DFT results

uncovered (110) face of tungsten, surface W atom (bonded to 10 W, and to 2 C and W of the adsorbate; level with the adsorbate-free surface's top heavy atom) beside the adsorbed product of the step W(CO)5* → W(CO)4* + CO* (earlier: W(CO)6 dissociates at its bond to CO), coverage 0.88 per nm² / RPBE ΔSCF on r2SCAN+rVV10 geometries (remark: its lab check passed, but had no case like this; the product may have lower forms) / W 4f7/2 core-level binding energy relative to E$_{F}$ (calibrated against one experimental peak) 31.23 eV / W 4f7/2 relative binding energy (substrate line set to zero) -0.16 eV